Relaxed structures from a DFT study of the reaction Ti(OiPr)4 → Ti(OiPr)3* + OiPr* (dissociative adsorption) on bare wurtzite ZnO(10-10)

They can include metastable forms and reference structures, such as a clean host or a free molecule. Learned potentials proposed many of the starting structures, and made any amorphous part.

A slab (C12H28O68TiZn64), relaxed in r2SCAN+rVV10 with the first 64 atoms held:
173
Lattice="12.9027 0 0 0 10.3924 0 0 0 27.5" pbc="T T F"
O 1.611 1.972 6
O 4.837 1.972 6
O 8.062 1.972 6
O 11.288 1.972 6
O 1.611 7.168 6
O 4.837 7.168 6
O 8.062 7.168 6
O 11.288 7.168 6
Zn 1.607 0.163 6.344
Zn 4.833 0.163 6.344
Zn 8.059 0.163 6.344
Zn 11.284 0.163 6.344
Zn 1.607 5.359 6.344
Zn 4.833 5.359 6.344
Zn 8.059 5.359 6.344
Zn 11.284 5.359 6.344
Zn 3.224 2.578 6.815
Zn 6.45 2.578 6.815
Zn 9.675 2.578 6.815
Zn 12.901 2.578 6.815
Zn 3.224 7.774 6.815
Zn 6.45 7.774 6.815
Zn 9.675 7.774 6.815
Zn 12.901 7.774 6.815
O 3.22 4.541 6.964
O 6.446 4.541 6.964
O 9.671 4.541 6.964
O 12.897 4.541 6.964
O 3.22 9.737 6.964
O 6.446 9.737 6.964
O 9.671 9.737 6.964
O 12.897 9.737 6.964
O 0.003 1.941 8.765
O 3.228 1.941 8.765
O 6.454 1.941 8.765
O 9.68 1.941 8.765
O 0.003 7.137 8.765
O 3.228 7.137 8.765
O 6.454 7.137 8.765
O 9.68 7.137 8.765
Zn -0.001 5.179 8.878
Zn 3.225 5.179 8.878
Zn 6.45 5.179 8.878
Zn 9.676 5.179 8.878
Zn -0.001 10.376 8.878
Zn 3.225 10.376 8.878
Zn 6.45 10.376 8.878
Zn 9.676 10.376 8.878
Zn 1.616 2.556 9.675
Zn 4.841 2.556 9.675
Zn 8.067 2.556 9.675
Zn 11.293 2.556 9.675
Zn 1.616 7.752 9.675
Zn 4.841 7.752 9.675
Zn 8.067 7.752 9.675
Zn 11.293 7.752 9.675
O 1.612 4.53 9.758
O 4.838 4.53 9.758
O 8.064 4.53 9.758
O 11.289 4.53 9.758
O 1.612 9.726 9.758
O 4.838 9.726 9.758
O 8.064 9.726 9.758
O 11.289 9.726 9.758
O 11.29 7.129 11.546
O 1.591 1.935 11.569
O 4.833 1.936 11.567
O 8.077 1.936 11.562
O 11.289 1.934 11.55
Zn 1.618 5.153 11.637
Zn 4.836 5.156 11.64
Zn 8.058 5.167 11.636
Zn 11.294 5.156 11.632
O 1.624 7.128 11.551
O 4.841 7.134 11.568
O 8.081 7.145 11.573
Zn 1.617 10.358 11.631
Zn 4.839 10.353 11.642
Zn 8.073 10.356 11.64
Zn 11.279 10.365 11.618
Zn 3.207 2.575 12.447
Zn 6.459 2.578 12.437
Zn -0.001 7.756 12.434
Zn 6.459 7.784 12.44
Zn 9.701 2.603 12.461
Zn 12.872 2.577 12.491
O 0.004 4.532 12.526
O 9.675 4.563 12.537
Zn 3.219 7.771 12.456
Zn 9.708 7.762 12.477
O 12.888 9.726 12.528
O 3.227 4.536 12.557
O 6.449 4.539 12.55
O 3.223 9.734 12.558
O 6.456 9.744 12.56
O 9.692 9.729 12.564
O 9.684 1.962 14.328
O 0.016 7.103 14.289
Zn 9.65 0.025 14.437
O 3.204 1.933 14.361
O 6.453 1.947 14.363
O 12.858 1.939 14.379
O 3.223 7.14 14.372
O 6.46 7.15 14.362
O 9.737 7.152 14.387
Zn 0.039 10.383 14.383
Zn 9.708 5.147 14.477
Zn 12.883 5.119 14.458
Zn 3.214 5.167 14.498
Zn 6.444 5.177 14.491
Zn 3.216 10.357 14.497
Zn 6.457 10.373 14.504
Zn 4.823 2.759 14.949
Zn 1.577 2.73 15.028
Zn 8.08 2.77 14.965
Zn 1.582 7.896 15.05
Zn 8.092 7.922 14.983
Zn 4.838 7.963 14.961
Zn 11.356 7.737 15.228
O 11.295 4.518 15.311
O 1.603 4.557 15.322
O 4.834 4.567 15.323
O 8.069 4.596 15.3
O 1.582 9.737 15.303
O 4.838 9.772 15.338
O 8.087 9.752 15.308
Zn 11.262 2.621 15.366
O 11.299 9.798 15.377
H 1.614 1.085 16.641
H 1.37 6.449 16.695
O 11.018 1.527 17.005
H 9.215 7.434 17.038
O 11.978 8.022 17.055
H 8.8 3.225 17.195
Ti 11.457 9.968 17.282
H 8.493 1.479 17.515
C 1.613 1.56 17.63
H 11.076 4.159 17.573
H 12.116 6.071 17.631
C 1.161 6.962 17.648
H 8.113 9.644 17.58
H 0.907 2.394 17.667
H 1.591 7.968 17.679
H 2.616 1.938 17.844
C 8.949 2.396 17.9
C 12.563 7.034 17.908
H 7.637 7.276 17.855
C 8.669 7.623 17.97
C 10.436 2.184 18.148
C 8.695 9.101 18.333
O 10.023 9.604 18.296
C 11.139 3.497 18.442
H 1.669 6.35 18.398
O 12.84 10.365 18.37
H 1.938 10.044 18.526
C 1.223 0.479 18.636
H 12.191 3.337 18.684
H 9.147 7.006 18.735
H 8.431 2.676 18.821
H 10.559 1.512 19.005
H 10.666 3.991 19.294
C 12.272 7.315 19.372
H 11.202 7.434 19.538
H 12.767 8.231 19.696
C 8.13 9.354 19.719
H 7.098 9.003 19.778
H 8.147 0.027 19.948
H 12.63 6.484 19.983
C 1.26 0.989 20.067
H 0.558 1.817 20.188
H 2.261 1.34 20.325
H 8.723 8.829 20.472
H 0.978 0.197 20.761

A slab (C12H28O68TiZn64), relaxed in r2SCAN+rVV10 with the first 64 atoms held:
173
Lattice="12.9027 0 0 0 10.3924 0 0 0 27.5" pbc="T T F"
O 1.611 1.972 6
O 4.837 1.972 6
O 8.062 1.972 6
O 11.288 1.972 6
O 1.611 7.168 6
O 4.837 7.168 6
O 8.062 7.168 6
O 11.288 7.168 6
Zn 1.607 0.163 6.344
Zn 4.833 0.163 6.344
Zn 8.059 0.163 6.344
Zn 11.284 0.163 6.344
Zn 1.607 5.359 6.344
Zn 4.833 5.359 6.344
Zn 8.059 5.359 6.344
Zn 11.284 5.359 6.344
Zn 3.224 2.578 6.815
Zn 6.45 2.578 6.815
Zn 9.675 2.578 6.815
Zn 12.901 2.578 6.815
Zn 3.224 7.774 6.815
Zn 6.45 7.774 6.815
Zn 9.675 7.774 6.815
Zn 12.901 7.774 6.815
O 3.22 4.541 6.964
O 6.446 4.541 6.964
O 9.671 4.541 6.964
O 12.897 4.541 6.964
O 3.22 9.737 6.964
O 6.446 9.737 6.964
O 9.671 9.737 6.964
O 12.897 9.737 6.964
O 0.003 1.941 8.765
O 3.228 1.941 8.765
O 6.454 1.941 8.765
O 9.68 1.941 8.765
O 0.003 7.137 8.765
O 3.228 7.137 8.765
O 6.454 7.137 8.765
O 9.68 7.137 8.765
Zn -0.001 5.179 8.878
Zn 3.225 5.179 8.878
Zn 6.45 5.179 8.878
Zn 9.676 5.179 8.878
Zn -0.001 10.376 8.878
Zn 3.225 10.376 8.878
Zn 6.45 10.376 8.878
Zn 9.676 10.376 8.878
Zn 1.616 2.556 9.675
Zn 4.841 2.556 9.675
Zn 8.067 2.556 9.675
Zn 11.293 2.556 9.675
Zn 1.616 7.752 9.675
Zn 4.841 7.752 9.675
Zn 8.067 7.752 9.675
Zn 11.293 7.752 9.675
O 1.612 4.53 9.758
O 4.838 4.53 9.758
O 8.064 4.53 9.758
O 11.289 4.53 9.758
O 1.612 9.726 9.758
O 4.838 9.726 9.758
O 8.064 9.726 9.758
O 11.289 9.726 9.758
O 11.29 1.933 11.548
O 11.293 7.128 11.548
O 1.599 1.932 11.564
O 4.836 1.936 11.567
O 8.07 1.932 11.554
Zn 1.622 5.158 11.636
Zn 4.839 5.154 11.643
Zn 8.055 5.168 11.636
Zn 11.295 5.157 11.631
O 1.616 7.134 11.56
O 4.84 7.133 11.567
O 8.081 7.145 11.575
Zn 1.616 10.354 11.634
Zn 4.837 10.353 11.644
Zn 8.069 10.353 11.638
Zn 11.282 10.364 11.62
Zn 3.212 2.577 12.446
Zn 6.462 2.576 12.443
Zn 9.691 2.613 12.436
Zn 6.458 7.781 12.44
Zn 12.88 2.579 12.474
O 0.007 4.536 12.526
O 9.673 4.57 12.537
Zn 3.221 7.773 12.455
Zn 9.711 7.75 12.484
Zn 12.894 7.757 12.455
O 12.889 9.725 12.536
O 3.228 4.538 12.559
O 6.451 4.539 12.557
O 3.222 9.735 12.562
O 6.455 9.741 12.562
O 9.689 9.717 12.551
O 9.662 1.957 14.288
O 12.895 7.122 14.327
Zn 9.638 0.022 14.412
O 3.208 1.939 14.362
O 6.459 1.946 14.363
O 12.889 1.925 14.355
O 3.23 7.142 14.374
O 6.461 7.144 14.362
O 9.74 7.143 14.399
Zn 0.039 10.366 14.401
Zn 9.71 5.14 14.487
Zn 12.881 5.132 14.454
Zn 3.222 5.17 14.503
Zn 6.455 5.171 14.502
Zn 3.214 10.362 14.505
Zn 6.457 10.374 14.505
Zn 1.586 2.754 15.015
Zn 4.832 2.756 14.95
Zn 8.083 2.77 14.996
Zn 1.592 7.896 15.035
Zn 8.098 7.923 14.963
Zn 4.846 7.965 14.968
Zn 11.276 2.59 15.269
O 11.302 4.484 15.288
O 1.601 4.579 15.322
O 4.839 4.564 15.326
O 8.077 4.594 15.327
Zn 11.338 7.746 15.289
O 1.588 9.736 15.319
O 8.089 9.744 15.307
O 4.838 9.774 15.338
O 11.278 9.818 15.371
H 1.502 1.268 16.642
H 8.329 1.518 16.819
H 1.061 6.425 16.848
O 10.852 1.593 16.952
O 11.724 8.083 17.161
H 10.124 3.47 17.304
Ti 11.322 10.079 17.282
H 11.725 5.401 17.357
H 1.409 8.11 17.447
H 7.418 9.396 17.521
C 1.481 1.683 17.66
C 8.575 2.057 17.748
H 0.725 2.467 17.744
C 0.984 7.13 17.691
C 10.044 2.476 17.764
H 2.461 2.104 17.895
H 7.928 2.93 17.858
H 9.302 7.802 18.008
C 12.43 7.296 18.116
C 11.752 5.952 18.304
O 9.896 9.728 18.328
O 12.784 10.388 18.278
H 1.89 10.111 18.387
H 8.352 1.343 18.54
H 1.584 6.697 18.495
C 7.603 9.012 18.526
C 1.154 0.512 18.58
H 10.727 6.077 18.659
H 6.976 8.134 18.698
C 9.068 8.636 18.69
H 12.298 5.355 19.039
H 12.416 7.859 19.058
C 10.591 2.56 19.176
H 11.621 2.917 19.164
H 7.319 9.775 19.255
H 10.56 1.58 19.656
H 9.993 3.258 19.767
C 1.201 0.894 20.05
C 9.392 8.222 20.116
H 10.446 7.966 20.218
H 2.203 1.228 20.326
H 0.495 1.7 20.255
H 8.793 7.358 20.41
H 0.935 0.038 20.67
H 9.169 9.047 20.796

A slab (C12H28O68TiZn64), relaxed in r2SCAN+rVV10 with the first 64 atoms held:
173
Lattice="12.9027 0 0 0 10.3924 0 0 0 27.5" pbc="T T F"
O 1.611 1.972 6
O 4.837 1.972 6
O 8.062 1.972 6
O 11.288 1.972 6
O 1.611 7.168 6
O 4.837 7.168 6
O 8.062 7.168 6
O 11.288 7.168 6
Zn 1.607 0.163 6.344
Zn 4.833 0.163 6.344
Zn 8.059 0.163 6.344
Zn 11.284 0.163 6.344
Zn 1.607 5.359 6.344
Zn 4.833 5.359 6.344
Zn 8.059 5.359 6.344
Zn 11.284 5.359 6.344
Zn 3.224 2.578 6.815
Zn 6.45 2.578 6.815
Zn 9.675 2.578 6.815
Zn 12.901 2.578 6.815
Zn 3.224 7.774 6.815
Zn 6.45 7.774 6.815
Zn 9.675 7.774 6.815
Zn 12.901 7.774 6.815
O 3.22 4.541 6.964
O 6.446 4.541 6.964
O 9.671 4.541 6.964
O 12.897 4.541 6.964
O 3.22 9.737 6.964
O 6.446 9.737 6.964
O 9.671 9.737 6.964
O 12.897 9.737 6.964
O 0.003 1.941 8.765
O 3.228 1.941 8.765
O 6.454 1.941 8.765
O 9.68 1.941 8.765
O 0.003 7.137 8.765
O 3.228 7.137 8.765
O 6.454 7.137 8.765
O 9.68 7.137 8.765
Zn -0.001 5.179 8.878
Zn 3.225 5.179 8.878
Zn 6.45 5.179 8.878
Zn 9.676 5.179 8.878
Zn -0.001 10.376 8.878
Zn 3.225 10.376 8.878
Zn 6.45 10.376 8.878
Zn 9.676 10.376 8.878
Zn 1.616 2.556 9.675
Zn 4.841 2.556 9.675
Zn 8.067 2.556 9.675
Zn 11.293 2.556 9.675
Zn 1.616 7.752 9.675
Zn 4.841 7.752 9.675
Zn 8.067 7.752 9.675
Zn 11.293 7.752 9.675
O 1.612 4.53 9.758
O 4.838 4.53 9.758
O 8.064 4.53 9.758
O 11.289 4.53 9.758
O 1.612 9.726 9.758
O 4.838 9.726 9.758
O 8.064 9.726 9.758
O 11.289 9.726 9.758
O 11.287 1.933 11.549
O 11.287 7.128 11.546
O 1.607 1.933 11.561
O 4.843 1.935 11.568
O 8.084 1.935 11.567
Zn 1.624 5.163 11.634
Zn 4.838 5.153 11.642
Zn 8.058 5.161 11.637
Zn 11.284 5.156 11.631
O 1.61 7.138 11.564
O 4.834 7.132 11.566
O 8.071 7.14 11.568
Zn 1.614 10.355 11.635
Zn 4.836 10.352 11.643
Zn 8.07 10.355 11.639
Zn 11.286 10.363 11.621
Zn 3.219 2.576 12.444
Zn 6.467 2.575 12.444
Zn 6.452 7.779 12.438
Zn 9.704 2.59 12.479
Zn 12.882 2.592 12.452
O 0.005 4.548 12.519
O 9.671 4.548 12.536
Zn 3.219 7.777 12.453
Zn 9.699 7.764 12.465
Zn 12.884 7.759 12.454
O 12.89 9.726 12.538
O 3.227 4.537 12.558
O 6.45 4.535 12.553
O 3.222 9.738 12.563
O 6.455 9.74 12.557
O 9.692 9.731 12.558
O 12.897 1.941 14.322
O 12.872 7.135 14.337
Zn 0.035 -0.001 14.404
Zn 9.649 0.005 14.438
O 3.219 1.936 14.366
O 6.471 1.942 14.369
O 9.704 1.949 14.361
Zn 12.876 5.142 14.447
O 3.216 7.142 14.374
O 6.442 7.138 14.357
O 9.709 7.136 14.358
Zn 9.702 5.143 14.476
Zn 3.221 5.17 14.503
Zn 6.449 5.168 14.497
Zn 3.212 10.362 14.51
Zn 6.457 10.367 14.501
Zn 1.588 2.759 14.96
Zn 4.843 2.752 14.96
Zn 8.098 2.765 14.98
Zn 1.578 7.91 15.005
Zn 8.081 7.912 14.957
Zn 4.833 7.963 14.972
Zn 11.318 2.619 15.325
O 11.295 4.517 15.289
O 1.596 4.571 15.307
O 4.835 4.561 15.322
O 8.07 4.584 15.314
Zn 11.294 7.756 15.262
O 1.582 9.74 15.314
O 8.083 9.73 15.297
O 4.837 9.773 15.336
O 11.3 9.816 15.379
H 0.619 6.292 16.819
O 11.448 1.586 17.006
H 9.763 3.748 17.224
O 11.355 7.976 17.188
Ti 11.381 9.996 17.305
H 12.287 4.085 17.424
H 2.446 9.543 17.483
H 7.367 10.008 17.458
H 9.058 2.224 17.84
H 11.308 6.024 17.754
C 0.432 6.731 17.805
H 0.945 7.69 17.902
H 1.212 1.204 18.038
C 9.79 3.012 18.034
C 11.845 6.934 18.044
C 11.175 2.401 18.166
O 9.856 10.099 18.232
C 12.252 3.458 18.318
O 12.866 10.017 18.332
H 0.332 3.012 18.47
H 0.86 6.034 18.53
C 2.367 9.865 18.522
C 7.479 10.158 18.533
C 1.128 0.334 18.707
H 7.438 0.837 18.747
H 3.26 0.052 18.769
H 8.784 8.487 18.848
H 11.184 1.737 19.038
H 9.501 3.526 18.955
C 8.8 9.576 19.008
H 6.647 9.677 19.052
H 12.031 4.097 19.177
H 2.33 8.995 19.181
C 11.542 7.245 19.499
H 10.468 7.358 19.652
H 12.044 8.163 19.807
C 0.984 0.798 20.148
H 11.891 6.429 20.135
H 0.093 1.412 20.28
H 1.855 1.38 20.454
C 9.065 9.876 20.474
H 9.078 0.565 20.629
H 10.027 9.47 20.789
H 0.902 10.321 20.804
H 8.281 9.447 21.102

A slab (C12H28O68TiZn64), relaxed in r2SCAN+rVV10 with the first 64 atoms held:
173
Lattice="12.9027 0 0 0 10.3924 0 0 0 27.5" pbc="T T F"
O 1.611 1.972 6
O 4.837 1.972 6
O 8.062 1.972 6
O 11.288 1.972 6
O 1.611 7.168 6
O 4.837 7.168 6
O 8.062 7.168 6
O 11.288 7.168 6
Zn 1.607 0.163 6.344
Zn 4.833 0.163 6.344
Zn 8.059 0.163 6.344
Zn 11.284 0.163 6.344
Zn 1.607 5.359 6.344
Zn 4.833 5.359 6.344
Zn 8.059 5.359 6.344
Zn 11.284 5.359 6.344
Zn 3.224 2.578 6.815
Zn 6.45 2.578 6.815
Zn 9.676 2.578 6.815
Zn 12.901 2.578 6.815
Zn 3.224 7.774 6.815
Zn 6.45 7.774 6.815
Zn 9.676 7.774 6.815
Zn 12.901 7.774 6.815
O 3.22 4.541 6.964
O 6.446 4.541 6.964
O 9.672 4.541 6.964
O 12.897 4.541 6.964
O 3.22 9.737 6.964
O 6.446 9.737 6.964
O 9.672 9.737 6.964
O 12.897 9.737 6.964
O 0.003 1.941 8.765
O 3.228 1.941 8.765
O 6.454 1.941 8.765
O 9.68 1.941 8.765
O 0.003 7.137 8.765
O 3.228 7.137 8.765
O 6.454 7.137 8.765
O 9.68 7.137 8.765
Zn -0.001 5.179 8.878
Zn 3.225 5.179 8.878
Zn 6.45 5.179 8.878
Zn 9.676 5.179 8.878
Zn -0.001 10.376 8.878
Zn 3.225 10.376 8.878
Zn 6.45 10.376 8.878
Zn 9.676 10.376 8.878
Zn 1.616 2.556 9.675
Zn 4.841 2.556 9.675
Zn 8.067 2.556 9.675
Zn 11.293 2.556 9.675
Zn 1.616 7.752 9.675
Zn 4.841 7.752 9.675
Zn 8.067 7.752 9.675
Zn 11.293 7.752 9.675
O 1.612 4.53 9.758
O 4.838 4.53 9.758
O 8.064 4.53 9.758
O 11.289 4.53 9.758
O 1.612 9.726 9.758
O 4.838 9.726 9.758
O 8.064 9.726 9.758
O 11.289 9.726 9.758
O 11.296 1.936 11.549
O 11.292 7.128 11.547
O 1.611 1.933 11.552
O 4.845 1.936 11.566
O 8.086 1.932 11.568
Zn 1.622 5.172 11.636
Zn 4.84 5.153 11.643
Zn 8.058 5.156 11.638
Zn 11.285 5.158 11.632
O 1.594 7.149 11.578
O 4.837 7.132 11.566
O 8.063 7.131 11.56
Zn 1.609 10.354 11.638
Zn 4.834 10.354 11.642
Zn 8.061 10.352 11.633
Zn 11.306 10.366 11.617
Zn 3.219 2.578 12.441
Zn 6.47 2.572 12.446
Zn 12.895 2.62 12.436
Zn 3.221 7.782 12.441
Zn 9.708 2.579 12.478
O 9.672 4.535 12.53
O 0.004 4.577 12.541
Zn 6.458 7.773 12.454
Zn 9.69 7.753 12.455
Zn 12.867 7.752 12.494
O 9.698 9.723 12.521
O 3.226 4.54 12.555
O 6.45 4.533 12.557
O 3.22 9.742 12.565
O 6.45 9.734 12.551
O 12.893 9.72 12.555
O 0.027 1.966 14.285
O 9.699 7.117 14.325
Zn 0.049 0.03 14.413
O 3.224 1.944 14.358
O 6.477 1.935 14.368
O 9.71 1.925 14.366
O 3.217 7.146 14.362
O 6.442 7.13 14.368
O 12.827 7.159 14.417
Zn 9.641 10.363 14.381
Zn 9.706 5.131 14.461
Zn 3.227 5.173 14.5
Zn 6.454 5.16 14.5
Zn 12.866 5.153 14.491
Zn 3.216 10.372 14.509
Zn 6.457 10.356 14.495
Zn 4.851 2.748 14.954
Zn 8.104 2.745 15.005
Zn 1.607 2.782 14.994
Zn 1.582 7.919 14.968
Zn 8.089 7.867 15.033
Zn 4.836 7.964 14.97
Zn 11.326 2.599 15.279
O 11.283 4.49 15.302
O 1.601 4.607 15.321
O 4.838 4.556 15.327
O 8.077 4.569 15.318
Zn 11.235 7.778 15.31
O 1.588 9.74 15.318
O 8.087 9.712 15.259
O 4.837 9.773 15.339
O 11.305 9.855 15.375
H 8.364 1.141 16.658
H 1.419 1.423 16.677
H 8.524 6.464 16.832
O 11.803 1.626 16.97
O 10.732 8.164 17.146
H 12.659 3.463 17.242
H 10.78 5.488 17.345
Ti 11.175 10.163 17.271
H 8.153 8.159 17.407
C 1.239 1.957 17.623
H 2.014 9.357 17.615
C 12.709 2.473 17.717
H 1.95 2.779 17.743
C 8.582 7.185 17.664
C 8.504 1.117 17.757
H 9.656 2.951 17.795
H 7.024 9.947 17.884
O 9.604 0.264 18.028
H 7.922 3.173 18.042
C 10.032 7.37 18.101
H 0.091 7.828 18.132
H 6.39 1.175 18.164
C 7.242 0.516 18.347
C 8.772 2.522 18.269
C 10.716 6.028 18.297
H 1.437 1.207 18.388
H 7.976 6.756 18.466
O 12.451 9.761 18.494
C 1.836 8.969 18.62
H 11.724 6.147 18.695
H 2.433 8.065 18.76
C 0.364 8.643 18.818
H 10.144 5.415 18.999
H 10.033 7.934 19.043
C 12.281 2.614 19.166
H 11.302 3.082 19.246
H 7.358 0.384 19.425
H 8.925 2.508 19.35
H 2.172 9.708 19.352
H 12.252 1.636 19.648
H 0.1 3.241 19.696
C 0.065 8.22 20.246
H 11.911 7.983 20.372
H 0.655 7.341 20.515
H 0.32 9.031 20.932

A slab (C12H28O68TiZn64), relaxed in r2SCAN+rVV10 with the first 64 atoms held:
173
Lattice="12.9027 0 0 0 10.3924 0 0 0 27.5" pbc="T T F"
O 1.611 1.972 6
O 4.837 1.972 6
O 8.062 1.972 6
O 11.288 1.972 6
O 1.611 7.168 6
O 4.837 7.168 6
O 8.062 7.168 6
O 11.288 7.168 6
Zn 1.607 0.163 6.344
Zn 4.833 0.163 6.344
Zn 8.059 0.163 6.344
Zn 11.284 0.163 6.344
Zn 1.607 5.359 6.344
Zn 4.833 5.359 6.344
Zn 8.059 5.359 6.344
Zn 11.284 5.359 6.344
Zn 3.224 2.578 6.815
Zn 6.45 2.578 6.815
Zn 9.675 2.578 6.815
Zn 12.901 2.578 6.815
Zn 3.224 7.774 6.815
Zn 6.45 7.774 6.815
Zn 9.675 7.774 6.815
Zn 12.901 7.774 6.815
O 3.22 4.541 6.964
O 6.446 4.541 6.964
O 9.671 4.541 6.964
O 12.897 4.541 6.964
O 3.22 9.737 6.964
O 6.446 9.737 6.964
O 9.671 9.737 6.964
O 12.897 9.737 6.964
O 0.003 1.941 8.765
O 3.228 1.941 8.765
O 6.454 1.941 8.765
O 9.68 1.941 8.765
O 0.003 7.137 8.765
O 3.228 7.137 8.765
O 6.454 7.137 8.765
O 9.68 7.137 8.765
Zn -0.001 5.179 8.878
Zn 3.225 5.179 8.878
Zn 6.45 5.179 8.878
Zn 9.676 5.179 8.878
Zn -0.001 10.376 8.878
Zn 3.225 10.376 8.878
Zn 6.45 10.376 8.878
Zn 9.676 10.376 8.878
Zn 1.616 2.556 9.675
Zn 4.841 2.556 9.675
Zn 8.067 2.556 9.675
Zn 11.293 2.556 9.675
Zn 1.616 7.752 9.675
Zn 4.841 7.752 9.675
Zn 8.067 7.752 9.675
Zn 11.293 7.752 9.675
O 1.612 4.53 9.758
O 4.838 4.53 9.758
O 8.064 4.53 9.758
O 11.289 4.53 9.758
O 1.612 9.726 9.758
O 4.838 9.726 9.758
O 8.064 9.726 9.758
O 11.289 9.726 9.758
O 1.636 7.13 11.541
O 11.306 7.108 11.518
Zn 8.01 -0.001 11.583
Zn 11.337 0.003 11.564
O 1.606 1.932 11.574
O 4.859 1.935 11.573
O 8.087 1.962 11.58
O 11.259 1.956 11.566
Zn 11.327 5.146 11.632
Zn 1.617 5.157 11.645
Zn 4.817 5.181 11.641
Zn 8.047 5.165 11.633
O 8.061 7.142 11.584
O 4.807 7.166 11.605
Zn 4.84 10.348 11.661
Zn 1.629 10.35 11.657
O 9.676 9.622 12.303
Zn 0.009 7.8 12.4
Zn 12.876 2.547 12.499
Zn 3.229 2.578 12.451
Zn 6.472 2.606 12.481
Zn 9.685 2.672 12.5
O 0.014 4.497 12.528
O 9.681 4.616 12.549
Zn 9.731 7.649 12.485
Zn 6.444 7.791 12.453
O 3.227 4.544 12.577
O 6.436 4.57 12.551
Zn 3.165 7.769 12.558
O 3.237 9.737 12.584
O 6.482 9.762 12.614
O 12.873 9.772 12.561
Zn 9.752 0.048 13.955
O 12.867 7.129 14.179
O 3.238 1.923 14.375
O 9.711 1.931 14.353
O 12.84 1.906 14.392
O 6.48 1.981 14.385
Zn 12.879 5.186 14.437
O 6.484 7.223 14.405
O 9.778 7.19 14.449
Zn 6.477 0.04 14.53
Zn 3.187 5.21 14.53
Zn 6.47 5.207 14.484
Zn 9.713 5.166 14.507
O 3.109 7.189 14.499
Zn 12.86 10.336 14.487
Zn 3.207 10.326 14.551
Zn 1.582 2.719 14.936
Zn 4.838 2.804 14.946
Zn 4.781 7.939 14.982
Zn 8.134 7.972 14.968
Zn 8.094 2.709 15.253
O 1.579 4.531 15.301
O 11.305 4.542 15.33
O 4.843 4.62 15.311
O 8.074 4.59 15.287
O 1.56 9.748 15.3
O 4.897 9.76 15.347
O 11.037 9.771 15.35
O 8.312 9.876 15.29
Zn 11.281 2.668 15.364
Zn 1.391 7.848 15.369
Zn 11.43 7.756 15.372
Ti 9.713 0.16 16.571
H 0.149 0.741 16.801
O 12.813 7.578 16.769
O 8.469 1.63 16.904
O 11.114 1.455 17.028
H 12.88 5.526 17.063
H 8.638 6.993 17.074
H 7.196 8.092 17.136
H 0.129 3.248 17.25
H 6.428 3.304 17.48
H 8.745 4.259 17.5
C 12.417 1.179 17.587
C 12.898 6.456 17.646
H 2.149 6.481 17.679
C 7.939 7.536 17.723
O 9.461 9.405 17.896
H 6.136 1.641 18.045
C 0.12 2.495 18.046
H 10.78 6.365 17.996
C 8.202 2.283 18.16
C 6.708 2.554 18.23
H 10.083 3.35 18.228
C 9.016 3.559 18.296
H 7.396 6.775 18.286
H 12.021 9.585 18.336
H 1.152 2.341 18.372
C 1.316 6.526 18.39
C 11.703 6.449 18.579
C 8.675 8.492 18.649
C 12.324 0.17 18.712
H 12.454 2.907 18.883
H 7.022 9.843 18.924
H 8.487 1.58 18.952
H 1.387 7.459 18.957
H 1.429 5.682 19.075
H 0.403 0.054 19.175
H 6.431 2.948 19.21
H 11.673 7.371 19.167
H 8.811 4.028 19.263
H 11.739 5.595 19.261
H 9.377 7.922 19.268
H 11.614 0.508 19.473
C 7.713 9.26 19.537
H 7.133 8.566 20.148
H 8.256 9.934 20.199
